Computed values

HSE predicts that O-deficient site (V_O) with added Cl close to the a-La2O3/a-SiO2 interface (in the amorphous La2O3, 0.5 Å away from interface 1) (remark: one site in one model; includes a wider rearrangement of the stack; its depth differs with its charge; this method missed its lab check) has a transition level above valence band of amorphous La2O3 (+1/-1) of 3.14 eV.
PBEsol on HSE06 geometries predicts that Ca on Al's site next to Ti on Al's site in wurtzite AlN (space group P63mc) (charge -1, spin 1/2, about Cs symmetry, nucleus: Al with 4 N at 1.86 to 1.90 Å, 3.15 Å from the atom with the most spin, mean of 2 alike) (remark: the isotropic part lacks core polarization) has an isotropic ²⁷Al hyperfine coupling a of 17.9 MHz and an axial ²⁷Al hyperfine coupling b (A∥ = a + 2b) of 1.11 MHz.
rev-vdW-DF2 with HSE06 band edges gives Ag replacing Y in YAG (YAG) (atoms exchanged with reservoirs of the pure elements) (remark: not checked against measurements) a formation energy with Fermi level in mid gap of 9.75 eV and a most stable charge with Fermi level in mid gap of -2 e.
r²SCAN+rVV10 gives the etch step (*Ge)SiH(OH)2 + H2O(g) → *GeH + SiH(OH)3(g) (H2O breaking the last Si-Ge back bond) on H/Ge(111) at a coverage of one H on every top-layer Ge atom (1.25 nm² slab model) a length of the new Ge-H bond in the product of 1.54 Å.
r²SCAN-D4/SMD//B3LYP-D4 gives the aqueous cleavage of the Si-Ge bond of SiH2(GeH3)-GeH3 (a cluster model of SiGe) by OH⁻ (6 further explicit waters, etchant at 1 mol/L, an alternative to the lowest path found, direct path with no adduct) (remark: this method missed its lab check; ωB97M-V's barriers for Ge and SiGe are far above those from measured etch rates) a Gibbs energy barrier at 25 °C (largest rise from the reactants or any minimum reached first) of 55.2 kJ/mol.
RPBE on rescaled r²SCAN geometries predicts that H migration by the interstitial mechanism in Ti5Si3 (space group P63/mcm) (remark: not checked against measurements) has a migration barrier for diffusion in three dimensions (without zero-point energy) of 1.36 eV and a migration barrier for diffusion in three dimensions (with zero-point energy from r2SCAN) of 1.38 eV.
DD-PBE0 on HSE06 geometries gives Ta in an interstitial position in gallium arsenide (charge +1, spin 1, about C3v symmetry, nucleus: Ga with 4 As at 2.38 to 2.55 Å and 1 Ta at 2.69 Å, 2.69 Å from the atom with the most spin, mean of 3 alike) a net spin on the atom (in its Voronoi cell) of 0.048 electrons.
r²SCAN+rVV10 predicts that the etch step (*O)SiF3 + HF(g) + H2O(g) → *OH + H2O(g) + SiF4(g) (HF breaking the last Si-O back bond, with H2O as the proton's relay; once the site has reacted with 2 HF) on amorphous SiO2 with 1.4 free OH per nm² (at the Si that starts bonded to F at 1.56, F at 1.57, F at 1.58 and O at 1.59 Å, whose 1.59 Å bond breaks, 1.45 nm² cell) (remark: one patch of a glass that a learned potential made; one site of one small amorphous model; the surface is metastable, as it has a lower form) has a zero-point correction to the activation barrier (from the adsorbed state) of -0.03 eV, a zero-point correction to the transition-state energy (relative to the separated reactants) of 0.16 eV, a zero-point correction to the co-adsorption energy of both molecules before reaction of 0.18 eV and a zero-point correction to the reaction energy (from the separated reactants to the separated products) of 0.08 eV.
ωB97M-V/C-PCM//B3LYP-D4 predicts that neutral Ge–Si bond hydrolysis in Ge(SiH3)(OH)2–SiH3 (SiGe cluster model) in water (pure water, 6 explicit water molecules added, associative alternative to the lowest pathway identified) (remark: this method missed its lab check; the vibrations don't confirm a saddle; ωB97M-V's barriers for Ge and SiGe are far above those from measured etch rates) has a Gibbs energy barrier at 25 °C (largest rise from the reactants or any minimum reached first) of 155.6 kJ/mol.
binary-encounter-Bethe (BEB) theory on Hartree-Fock orbitals with an ωB97M-V threshold gives gaseous Co(CO)(NO)(SMe2) (name: carbonyl(dimethyl sulfide)(nitrosyl)cobalt) (remark: not checked against measurements; its ionization threshold is unsure; spin-contaminated) an electron-impact ionization rate coefficient (Maxwellian electrons, kT = 2 eV) of 6.9e-16 m³/s, an electron-impact ionization rate coefficient (Maxwellian electrons, kT = 3 eV) of 3.8e-15 m³/s and an electron-impact ionization rate coefficient (Maxwellian electrons, kT = 5 eV) of 2e-14 m³/s.
harmonic transition-state theory on r²SCAN+rVV10//rev-vdW-DF2 predicts that the reaction Hf(NH)F2* → Hf(HF)NF* on Hf/N-terminated HfN(100) (remark: the same calculation in rev-vdW-DF2 missed its lab check on barriers; probably too high; no saddle, and the path may rise further) has a log10 of the forward rate constant in s⁻¹ (200 °C) of -15.4, a log10 of the forward rate constant in s⁻¹ (300 °C) of -10.3 and a log10 of the forward rate constant in s⁻¹ (400 °C) of -6.8.
GGA-PBEsol predicts that titanium at the coincidence-lattice interface of copper (111) with the oxygen-terminated (0001) face of α-phase Al2O3 (areal solute density 1/0.72 nm⁻², commensurate 13:4 surface cells, θ = 13.9°, ε(Al2O3) = -4.2%, -4.2%) (remark: the same calculation in r2SCAN missed its lab check; an idealized interface, with no sites tried inside the Al2O3; a lower, rearranged form isn't counted; may depend strongly on the coverage; the fracture surfaces are metastable; the conductor would break within itself first; the bare oxygen-rich face may have a lower form) has a Rice-Wang change in the work of separation per solute atom (negative if embrittling) (solute on the Cu fracture surface) of 4.69 eV.
PBEsol ΔSCF on r²SCAN+rVV10 geometries predicts that a Ru atom (bonded to 8 C, and to Si and Ge of the surface) of intact adsorbed RuCp2 on bare Si0.5Ge0.5(100), with buckled dimers (p(2×2)) (coverage 0.82 per nm²) (remark: not checked against measurements; one random arrangement of the alloy; partly dissociated, with a bond stretched by over 18%; less sure for a transition metal in a compound) has a core-level Ru 3d5/2 binding-energy shift (relative to Ru bonded to 10 C in gaseous RuCp2) of -0.41 eV.
r²SCAN+rVV10 predicts that Be-Sn co-doped wurtzite AlN with 8.33% Be and 8.33% Sn on the cation sites (zero stress, one Al40Be4Sn4N48 SQS supercell, coherent switching path through the planar layered-hexagonal structure) has a mean travel of the anions relative to the cations of 1.179 Å and an effective charge of an anion over its travel of -2.97 e.
HSE06-D3(BJ)//r²SCAN+rVV10 predicts that the etch step (*N)(*O)2Si(NH2) + HF(g) → (*N)(*O)SiF(NH2) + *OH (HF breaking the Si-O back bond) on non-crystalline Si2N2O with functional groups at areal densities of 1.7 nm⁻² (NH2), 3.4 nm⁻² (OH) and 3.4 nm⁻² (NH) (at the Si atom initially bonded to two O (1.63, 1.64 Å) and two N (1.71, 1.72 Å), 1.63 Å bond cleaved, 1.18 nm² surface cell) (remark: not checked against measurements; its edge-sharing tetrahedra may be unusually reactive; one patch of a glass that a learned potential made; one site of one small amorphous model; the surface is metastable, as it has a lower form) has a reaction energy (from the separated reactants to the product) of -0.21 eV.
RPBE gives a single Ta adatom at an A step (with a square microfacet) of Pt(111) (remark: the same calculation in r2SCAN+rVV10 missed its lab check on metal adatoms; the adatom is metastable, as it's lower once it enters or rearranges the surface) an adsorption energy at the step's foot, from the free atom (negative if bound) of -8.811 eV.
r²SCAN gives a Ga atom (bonded to 5 O at 1.88 to 2.04 Å) in InGaZnO4 (amorphous, quench rate = 3 K/ps) (pristine structure from quench run 6) (remark: such values missed their lab check; a learned potential made the glass; the sign means little, as η is near 1) a quadrupole coupling C_Q of ⁷¹Ga of 13.1 MHz and a field-gradient asymmetry η of 0.93.
PBEsol on HSE06 geometries gives Mo replacing Ga in gallium nitride (charge +2, spin 1/2, about Cs symmetry, nucleus: Mo with 4 N at 1.90 to 1.93 Å, part of the defect and with the most spin) (remark: not checked against measurements) a quadrupole coupling eQVzz/h of ⁹⁵Mo of -5.69 MHz.
r²SCAN gives interstitial Mn in FeSi-type RuSi (space group P213) a Bader charge of the Mn atom (defect charge +3) of -0.74 e and a Bader charge of the Mn atom (defect charge -1) of -0.68 e.
optB86b-vdW on r²SCAN geometries predicts that interstitial Ge diffusion in dinickel silicide (space group Pnma, No. 62) (lattice constants ordered as b < a < c) (remark: not checked against measurements) has a migration barrier (along [010]) of 1.00 eV, a migration barrier (in all three dimensions) of 1.19 eV, a solution energy at the highest saddle (against bulk Ge) of 5.02 eV, an energy of the true interstitial above the lowest form, where it takes a host atom's site of 0.42 eV and a migration barrier as a true interstitial, never resting on a host atom's site of 0.58 eV.
r²SCAN gives O replacing Se neighboring O replacing Se in 2H-tungsten diselenide (2H polytype, at the measured lattice, charge 0, D3h symmetry, atom: the other of the defect's two O, with 3 W and 1 O as neighbours) a single-atom (Einstein) wavenumber (stiffest axis, with all other atoms held) of 583 cm-1, a single-atom (Einstein) wavenumber (middle axis, with all other atoms held) of 462 cm-1 and a single-atom (Einstein) wavenumber (softest axis, with all other atoms held) of 460 cm-1.
LAK ΔSCF on r²SCAN geometries gives the nearest metal to an H on metal at an O vacancy holding two H (charge +2) in In-Ga-O in the amorphous phase (In:Ga at. ratio 2:1) (remark: not checked against measurements; a learned potential made the glass; some sites include a lasting rearrangement of the glass) a scatter (1σ) of the core-level Ga 2p binding-energy shift (over 5 sites where that is Ga) of 0.22 eV.
GGA-PBEsol gives polar orthorhombic (Pca21) HfO2 with N on 3.12% of the anion sites and compensating vacancies on 1.56% of the O sites (film orientation: (001), biaxial strain: 0%, cell: Hf32O61N2) (remark: not checked against measurements) a lattice constant a of 5.224 Å, a lattice constant b of 5.020 Å and a lattice constant c of 5.060 Å.
r²SCAN on HSE06 geometries predicts that Ge replacing La neighboring N replacing O in hexagonal lanthanum oxide (charge +1, spin 1/2, on the O site with 4 La at a mean 2.39 Å, about C1 symmetry, nucleus: O with 5 La at 2.41 to 2.90 Å and 1 N at 2.75 Å, 2.75 Å from the atom with the most spin) (remark: this charge is never the stable one; in a test radical the isotropic part was over 25% off the all-electron value) has an isotropic ¹⁷O hyperfine coupling a of -31.4 MHz and an axial ¹⁷O hyperfine coupling b (A∥ = a + 2b) of -21.3 MHz.
RPBE//rev-vdW-DF2 gives the surface reaction Ta(CH3O)5(NH2)* → Ta(CH3O)5* + NH2* on the N termination of ε-phase TaN(10-11) (remark: this method puts whole depositions too far uphill) a reaction energy (each species adsorbed separately) of -2.34 eV.
harmonic transition-state theory on r²SCAN+rVV10//rev-vdW-DF2 predicts that chlorine loss from adsorbed SiH3Cl (SiH3Cl* → SiH3* + Cl*) on the Si-terminated C54-TiSi2(111) slab carrying 3.7 preadsorbed N(CH3)2/nm² (lateral cell area: 1.36 nm²) (remark: the same calculation in rev-vdW-DF2 missed its lab check on clean surfaces' barriers; the layer rearranges into a higher form than its reference, and a lower one may exist) has a log10 of the backward rate constant in s⁻¹ (300 °C, per site at unit coverages) of 3.9 and a log10 of the reaction probability per collision from the gas (300 °C, if the layer doesn't block it) of -8.3.
ωB97M-V/SMD//B3LYP-D4 predicts that neutral W–O bond hydrolysis in WO2(OH)–OWO2OH (WO3 cluster model) in water (in water alone, 1 additional explicit solvent water, hydrolytic cleavage) (remark: this method missed its lab check; includes the metal's uptake of water; the metal may hold too few waters; forms with a further bridge, which can be much lower, were left out) has a Gibbs energy of the reactant complex relative to the separated reactants (25 °C) of -20.3 kJ/mol, a Gibbs energy of the transition state relative to the separated reactants (W-O breaks, 25 °C) of 13.9 kJ/mol and a Gibbs energy of the product complex relative to the separated reactants (25 °C) of 13.4 kJ/mol.
HSE06 on r²SCAN geometries gives InGaZnO4 (R3m) with V on 11.1% of the Ga sites (1.4×10²¹ cm⁻³) (crystal with Ga and Zn in separate layers, periodic array of neutral dopants, at the undoped r2SCAN lattice, site symmetry m, no spin-orbit coupling) (remark: not checked against measurements; another form is close in energy, and other methods may prefer it) a dopant scattering potential for electrons (rms matrix element times cell volume, between states 0.73 Å⁻¹ apart and 1.51 eV from the band edge) of 73 eV Å³.
rev-vdW-DF2 predicts that the reaction Ni(CH2CHCH2)(Cp)* → Ni(CH2CHCH2)* + (Cp)* on Si-terminated NiSi2(111) precovered with 5.2 CH3 per nm² (lateral cell area: 1.15 nm²) (remark: this method missed its lab check on clean surfaces' barriers; DFT didn't follow the whole path; the clean surface's value is doubtful; it binds differently on the clean surface) has an energy of the transition state less that on the clean surface, both relative to the gas of 1.29 eV.
r²SCAN ΔSCF on r²SCAN+rVV10 geometries gives an Al atom (in C2H6Al; bonded to 2 C, and to F and O of the surface) of reacted AlMe2Cl (split into C2H6Al (on F, O and Zn) and Cl (on Zn)) on fluorinated wurtzite ZnO(10-10) slab, 11.9 F per nm² (adsorbate coverage of 0.75 per nm²) (remark: not checked against measurements; the surface is metastable, as it has a lower form; other products may be lower) a core-level Al 2p3/2 binding-energy shift (relative to Al bonded to 2 C and Cl in gaseous AlMe2Cl) of -0.44 eV, an initial-state part of the Al 2p3/2 shift (relative to Al bonded to 2 C and Cl in gaseous AlMe2Cl) of 0.76 eV and a final-state (screening) part of the Al 2p3/2 shift (relative to Al bonded to 2 C and Cl in gaseous AlMe2Cl) of -1.20 eV.
rev-vdW-DF2 on r²SCAN+rVV10 geometries gives one N2 molecule in hydrogenated silicon-rich silicon nitride (SRN, a-SiN:H, H atomic fraction 13%) represented by Si52N56H16 (remark: not checked against measurements; the glass is a bond-switching model; for the intact gas, which may also react with the glass; may be too low, as a cell with no path isn't counted; in some cells the gas reacts beyond the saddle, or the gas is partly an ion, which semilocal DFT favours) a barrier to permeation (highest point of the easiest path through the glass, relative to the free gas, median over 3 cells) of 4.05 eV and a barrier to diffusion (highest point of the easiest path through the glass, relative to the lowest site, median over 3 cells) of 4.19 eV.
GGA-PBEsol predicts that Co in an interstitial position in zinc-blende ZnS (in the lowest-energy configuration along its migration path) (remark: not checked against measurements) has an isotropic principal value of the elastic dipole (positive if it expands the crystal) (charge +1, Fermi level at the valence band top) of 3.4 eV.